Within PET-MAD-S 1.6+D3(BJ) (machine-learned potential), strontium orthogermanate [No. 11] is found to have a cell volume per atom of 15.4 Å3/atom.
ordered CdS0.2Te0.8 [No. 44] was studied in r2SCAN, where its frequency of the highest optical mode at Γ in the computed cell equals 258.4 cm^-1.
Within LDA, C3NRu4Ti4 [No. 107] is found to have a DOS near E_F (about ±0.4 eV) of 0.549 states/eV per atom.
SeSr3Te2 [No. 12] was studied in r2SCAN+SOC, where its cell volume per atom equals 35.3 Å3/atom.